Simulation summary

Compound & System & Theory & Result \\
\hline
first transition state in the aqueous cleavage of the Si-N bond of SiCl(OH)2-NHSiH3 (a cluster model of nitride with leftover Cl) by F⁻ with NH4⁺ & 3 further explicit waters, etchant at 1 mol/L, its parts already together, associative path; at this point: Si-F forms & B3LYP-D4/C-PCM & Si–N_LG distance (LG: leaving group) 1.705 angstrom; abs(ν$_{imag}$) 126 cm-1; length of the forming Si–F bond 2.399 angstrom; ∠(forming bond, bond to LG) 79 degrees \\
fifth transition state in the aqueous cleavage of the Si-N bond of SiF3-NHCH3 (a cluster model of SiCN) by H3PO4 & 3 further explicit waters, etchant at 1 mol/L, associative path; at this point: Si-N breaks & B3LYP-D4/C-PCM & Si–N_LG distance (LG: leaving group) 3.420 angstrom; abs(ν$_{imag}$) 61 cm-1 \\
third intermediate in breaking the Si-N bond of the silicon nitride model cluster SiF$_{3}$-NHSi(NH$_{2}$)$_{3}$ with OH⁻ ions in water & 3 further explicit waters, etchant at 1 mol/L, associative path; at this point: adduct & B3LYP-D4/C-PCM & Si–N_LG distance (LG: leaving group) 2.084 angstrom; d(Si–O) of the new bond 1.585 angstrom; entering group–reaction centre–leaving group bond angle 92 degrees \\
initial intermediate in the rupture of the Si-N bond of Si(NH$_{2}$)$_{2}$(OH)-NHSiH$_{3}$, a molecular model of silicon nitride, by the HF$_{2}$⁻ anion in water & 4 further explicit waters, etchant at 1 mol/L, associative path; at this point: adduct & B3LYP-D4/C-PCM & Si–N_LG distance (LG: leaving group) 1.736 angstrom; d(Si–F) of the new bond 1.728 angstrom; entering group–reaction centre–leaving group bond angle 91 degrees \\
the transition state of the gas-phase ligand exchange Ir(Me-amd)(CO)2 + Si2H6 → IrH(CO)2 + CH3NC(CH3)N(CH3)SiH2SiH3 & singlet path, step 2 of 2; Me-amd: N,N'-dimethylacetamidinate & ωB97X-D3(BJ) & d(Si–N) for the bond formed by the reaction 2.07 angstrom; Si-N Mayer bond order (bond formed by the reaction) 0.50 \\
TS-4 in the F⁻ etching of SiCN in water, modelled as Si-N bond cleavage in the SiF$_{3}$-N(CH$_{3}$)SiH$_{3}$ cluster & 3 further explicit waters, etchant at 1 mol/L, associative path; at this point: Si-N breaks & B3LYP-D4/C-PCM & Si–N_LG distance (LG: leaving group) 3.178 angstrom; abs(ν$_{imag}$) 57 cm-1 \\
the third transition state in the aqueous cleavage of the Si-N bond of SiF3-NHSiH3 (a cluster model of silicon nitride) by HF & 4 further explicit waters, etchant at 1 mol/L, associative path; at this point: Si-O forms & B3LYP-D4/C-PCM & Si–N_LG distance (LG: leaving group) 1.925 angstrom; abs(ν$_{imag}$) 81 cm-1; length of the forming Si–O bond 3.116 angstrom; ∠(forming bond, bond to LG) 94 degrees \\
transition state of the gas-phase protolysis SiH(N(CH3)2)3 + HI → SiHI(N(CH3)2)2 + HN(CH3)2 & 2-step reaction in the singlet state, step 2 & ωB97X-D3(BJ) & Si–N distance (bond broken in the reaction) 1.99 angstrom; Mayer bond order of the reaction's scissile Si–N bond 0.67; H–I distance (bond broken in the reaction) 2.53 angstrom; Mayer bond order of the reaction's scissile H–I bond 0.10; d(Si–I) for the bond formed by the reaction 2.91 angstrom; Si-I Mayer bond order (bond formed by the reaction) 0.58 \\
third transition state in the aqueous cleavage of the Si-N bond of Si(NH2)2-NH in the ring Si(NH2)2NH(SiH2NH)3 (a cluster model of silicon nitride) by acid hydrolysis with H3O⁺ & 3 further explicit waters, etchant at 1 mol/L, associative path; at this point: 2 H transfers & B3LYP-D4/C-PCM & Si–N_LG distance (LG: leaving group) 1.749 angstrom; abs(ν$_{imag}$) 906 cm-1 \\
second saddle point on the hydrolysis pathway of the Si-N bond of Si(NH$_{2}$)$_{2}$(OH)-NHSiH$_{3}$, a Si3N4 cluster model, in water & 2 further explicit waters, in pure water, associative path; at this point: H transfer & B3LYP-D4/C-PCM & Si–N_LG distance (LG: leaving group) 1.930 angstrom; abs(ν$_{imag}$) 894 cm-1 \\
the second transition state in the aqueous cleavage of the Si-N bond of Si(NH2)(OH)2-NHSiH3 (a cluster model of silicon nitride) by two HF & 3 further explicit waters, etchant at 1 mol/L, its parts already together, associative path; at this point: 2 H transfers & B3LYP-D4/C-PCM & Si–N_LG distance (LG: leaving group) 1.803 angstrom; abs(ν$_{imag}$) 866 cm-1 \\
the fourth transition state in the aqueous cleavage of the Si-N bond of Si(NH2)F2-NHSiH3 (a cluster model of silicon nitride) by H2F3⁻ & 3 further explicit waters, etchant at 1 mol/L, associative path; at this point: 3 H transfers & B3LYP-D4/C-PCM & Si–N_LG distance (LG: leaving group) 1.870 angstrom; abs(ν$_{imag}$) 955 cm-1 \\
the sixth transition state in the aqueous cleavage of the Si-N bond of Si(NH2)3-NH2 (a cluster model of silicon nitride) by H3PO4 & 4 further explicit waters, etchant at 1 mol/L, associative path; at this point: Si-N breaks & B3LYP-D4/C-PCM & Si–N_LG distance (LG: leaving group) 3.137 angstrom; abs(ν$_{imag}$) 98 cm-1 \\
second intermediate in the aqueous cleavage of the Si-N bond of Si(NH$_{2}$)$_{2}$(OH)-NHSiH$_{3}$ (a cluster model of silicon nitride) by water & 1 further explicit water, in pure water, associative path; at this point: adduct & B3LYP-D4/C-PCM & Si–N_LG distance (LG: leaving group) 1.967 angstrom \\
first intermediate species in the mechanism by which HF$_{2}$⁻ splits the Si–N linkage of SiF$_{3}$–N(CH$_{3}$)$_{2}$ (a molecular cluster model of SiCN) in water & 3 further explicit waters, etchant at 1 mol/L, associative path; at this point: adduct & B3LYP-D4/C-PCM & Si–N_LG distance (LG: leaving group) 1.747 angstrom \\
fifth transition state in the aqueous cleavage of the Si-N bond of Si(OSiH3)(NH2)2-NHSiH3 (a cluster model of silicon oxynitride) by HF with H3PO4 & 3 further explicit waters, etchant at 1 mol/L, its parts already together, associative path; at this point: Si-N breaks & B3LYP-D4/C-PCM & Si–N_LG distance (LG: leaving group) 3.131 angstrom; abs(ν$_{imag}$) 49 cm-1 \\
aqueous H3PO4 + SiF3-NHSi(OH)3 (nitride cluster model), fourth transition state of Si-N bond cleavage & 3 further explicit waters, etchant at 1 mol/L, associative path; at this point: H transfer & B3LYP-D4/C-PCM & Si–N_LG distance (LG: leaving group) 1.986 angstrom; abs(ν$_{imag}$) 526 cm-1 \\
sixth transition state in the aqueous cleavage of the Si-N bond of Si(NH2)2(OH)-N(SiH3)2 (a cluster model of silicon nitride) by H2F3⁻ & 3 further explicit waters, etchant at 1 mol/L, associative path; at this point: Si-N breaks & B3LYP-D4/C-PCM & Si–N_LG distance (LG: leaving group) 2.444 angstrom; abs(ν$_{imag}$) 106 cm-1 \\
second transition state in the aqueous cleavage of the Si-N bond of SiH3-NHSiH3 (a cluster model of hydrogen-rich nitride or polysilazane) by H3PO4 & 3 further explicit waters, etchant at 1 mol/L, associative path; at this point: Si-N breaks & B3LYP-D4/C-PCM & Si–N_LG distance (LG: leaving group) 3.006 angstrom; abs(ν$_{imag}$) 89 cm-1 \\
fourth transition state in the aqueous cleavage of the Si-N bond of Si(NH$_{2}$)$_{3}$-N(CH$_{3}$)SiH$_{3}$ (a cluster model of SiCN) by water & 3 further explicit waters, in pure water, associative path; at this point: H transfer & B3LYP-D4/C-PCM & Si–N_LG distance (LG: leaving group) 1.922 angstrom; abs(ν$_{imag}$) 1059 cm-1 \\
Si-N acid-hydrolysis TS2 of the SiCN cluster model SiF$_{3}$-N(CH$_{3}$)$_{2}$ with H$_{3}$O⁺ in water & 3 further explicit waters, etchant at 1 mol/L, associative path; at this point: Si-N breaks and H transfer & B3LYP-D4/C-PCM & Si–N_LG distance (LG: leaving group) 2.862 angstrom; abs(ν$_{imag}$) 198 cm-1 \\
second TS in the cleavage of the Si-N bond of Si(OH)$_{2}$F-NHSiH$_{3}$ by HF with H$_{3}$PO$_{4}$ in water (cluster model of Si₃N₄) & 3 further explicit waters, etchant at 1 mol/L, its parts already together, associative path; at this point: Si-F forms and H transfer & B3LYP-D4/C-PCM & Si–N_LG distance (LG: leaving group) 1.880 angstrom; abs(ν$_{imag}$) 118 cm-1; length of the forming Si–F bond 2.431 angstrom; ∠(forming bond, bond to LG) 180 degrees \\
first intermediate of F⁻ attack on the Si-N bond of the silicon nitride cluster model SiF$_{3}$-NHSiH$_{3}$ in aqueous solution & 6 further explicit waters, etchant at 1 mol/L, associative path; at this point: adduct & B3LYP-D4/C-PCM & Si–N_LG distance (LG: leaving group) 1.726 angstrom \\
gas-phase reaction SiF$_{4}$ + (CH$_{3}$)$_{3}$CNH$_{2}$ → SiF$_{3}$NHC(CH$_{3}$)$_{3}$ + HF & - & ωB97X-D3(BJ) & newly formed Si–N bond distance in product 1 1.67 angstrom; Mayer's bond order for the new silicon-nitrogen bond in the first-listed product 1.27; charge on Si in the first product from Hirshfeld population analysis 0.58 e; newly formed H–F bond distance in product 2 0.93 angstrom; MBO of the newly formed H–F bond in product 2 0.97 \\
the fifth transition state in the aqueous cleavage of the Si-N bond of Si(CH3)(NH2)2-NHSiH3 (a cluster model of SiCN) by two HF & 3 further explicit waters, etchant at 1 mol/L, its parts already together, associative path; at this point: H transfer & B3LYP-D4/C-PCM & Si–N_LG distance (LG: leaving group) 2.040 angstrom; abs(ν$_{imag}$) 849 cm-1 \\
the fourth transition state in the aqueous cleavage of the Si-N bond of Si(NHSiH3)F2-NHSiH3 (a cluster model of silicon nitride) by HF2⁻ & 3 further explicit waters, etchant at 1 mol/L, associative path; at this point: Si-N breaks and H transfer & B3LYP-D4/C-PCM & Si–N_LG distance (LG: leaving group) 2.663 angstrom; abs(ν$_{imag}$) 111 cm-1 \\
gas-phase reaction SiH(CH$_{3}$)(NH$_{2}$)$_{2}$ + NH$_{3}$ → SiH(NH$_{2}$)$_{3}$ + CH$_{4}$ & - & ωB97X-D3(BJ) & newly formed Si–N bond distance in product 1 1.72 angstrom; Mayer's bond order for the new silicon-nitrogen bond in the first-listed product 1.16; charge on Si in the first product from Hirshfeld population analysis 0.42 e; newly formed H–C bond distance in product 2 1.10 angstrom; MBO of the newly formed H–C bond in product 2 1.00 \\
TS1 for H$_{3}$PO$_{4}$ cleavage of the Si-N bond in Si(NH$_{2}$)(OH)$_{2}$-NHSiH$_{3}$, a Si3N4 cluster model, in the presence of H$_{3}$O⁺ in water & 3 further explicit waters, etchant at 1 mol/L, its parts already together, associative path; at this point: Si-O forms & B3LYP-D4/C-PCM & Si–N_LG distance (LG: leaving group) 1.694 angstrom; abs(ν$_{imag}$) 93 cm-1; length of the forming Si–O bond 2.410 angstrom; ∠(forming bond, bond to LG) 81 degrees \\
intermediate in the aqueous cleavage of the Si-N bond of Si(CH2SiH3)(OH)2-NHSiH3 (a cluster model of SiCN) by HF with H3PO4 & 3 further explicit waters, etchant at 1 mol/L, its parts already together, associative path; at this point: adduct & B3LYP-D4/C-PCM & Si–N_LG distance (LG: leaving group) 2.043 angstrom; d(Si–F) of the new bond 1.712 angstrom; entering group–reaction centre–leaving group bond angle 174 degrees \\
second saddle point along the path for aqueous-phase Si–N cleavage by H$_{2}$F$_{3}$⁻ in a Si(OH)F$_{2}$–NHSiH$_{3}$ cluster representing silicon nitride & 3 further explicit waters, etchant at 1 mol/L, associative path; at this point: 2 H transfers & B3LYP-D4/C-PCM & Si–N_LG distance (LG: leaving group) 1.802 angstrom; abs(ν$_{imag}$) 947 cm-1 \\
transition state of the gas-phase ligand exchange Sc(Me-amd)Cp2 + SiH2Cl2 → ScCp2Cl + SiH2ClN(C(CH3)(NCH3))(CH3) & singlet path, step 2 of 2; Me-amd: N,N'-dimethylacetamidinate & ωB97X-D3(BJ) & d(Si–N) for the bond formed by the reaction 1.84 angstrom; Si-N Mayer bond order (bond formed by the reaction) 0.80 \\
the first transition state in the aqueous cleavage of the Si-N bond of SiF3-N(SiH3)2 (a cluster model of silicon nitride) by water (helped by acetic acid) & 3 further explicit waters, etchant at 1 mol/L, associative path; at this point: Si-O forms & B3LYP-D4/C-PCM & Si–N_LG distance (LG: leaving group) 1.691 angstrom; abs(ν$_{imag}$) 132 cm-1; length of the forming Si–O bond 2.342 angstrom; ∠(forming bond, bond to LG) 87 degrees \\